compound, case, method, S 3p share of the extra electron's orbital in the rearranged anion [%], O 2p share of the extra electron's orbital in the rearranged anion [%], root-mean-square radius of the extra electron's orbital in the rearranged anion [Å]
gaseous S(OH)(OtBu), name: (tert-butoxo)(hydroxo)sulfur, ωB97M-V//ωB97X-D3(BJ), 63, 33, 1.6